Computed values

formula; space group; method; density of states within about 0.2 eV of the Fermi energy [states/eV per atom]
orthorhombic Pt₂GeSi; No. 51; r²SCAN; 0.169